DFT (PBEsol) gives Y solute at the Σ7(21-30)[0001] STGB in hcp Ru (one solute atom per 0.61 nm²) (remark: the same calculation in r2SCAN missed its lab check) a solute segregation energy to the lowest-energy site from a substitutional site in bulk Ru (negative if bound) of -3.31 eV.